Calculated properties

LaNi2GaGe [P4/nmm]; r2SCAN; distance between the nearest nickel and germanium atoms 2.41 Å; distance between the nearest nickel and gallium atoms 2.46 Å; distance between the nearest lanthanum and nickel atoms 3.19 Å